Calculated properties

Formula  Space group  Case  Theory  Remark  Result
GeO$_3$Sn  R$\bar{3}$  two-dimensional crystal, 2L  HISS  -  ionisation energy 5.81 eV
(100) Fe$_2$Ge$_2$Yb surface  I4/mmm  3.9-Å-thick slab  HSE06  doubtful: it includes the strain energy of another functional's geometry  surface energy σ 1.15 J/m2
(100) AlInTe$_3$ surface  P2$_1$/c  12.4-Å-thick slab  r2SCAN  -  surface energy σ 0.14 J/m2
AlLa$_3$S$_7$V  P6$_3$  Va$_{S}^{0}$ (site 1 of 3), 24-atom supercell, referenced to the pure elements  HSE06  not the ground state; doubtful: it includes the strain energy of another functional's geometry  defect formation energy 4.23 eV
MnCr2S4  P-1  neutral Mn interstitial, 28-atom cell, from the pure elements  PBEsol  -  defect formation energy 0.56 eV
(001) AlCr$_4$Te$_8$ surface  F$\bar{4}$3m  5.5-Å-thick slab  r2SCAN  -  net magnetization 0.85 μB/atom
ScGe3  Cmcm  neutral Sc vacancy, 32-atom cell, Ge-rich  LDA  doubtful: it includes the strain energy of another functional's geometry  defect formation energy 2.02 eV
BeCdHgTe$_3$  Cm  -  PBEsol  -  ΔH$_f$ -0.26 eV/atom